ordered PdGe$_{0.5}$Si$_{0.5}$ (Pmn2$_1$, no. 31), (1 0 0) facet, 3.5-Å-thick slab by r2SCAN meta-GGA (remark: doubtful: it includes the strain energy of another functional's geometry) -> surface energy 1.12 J/m2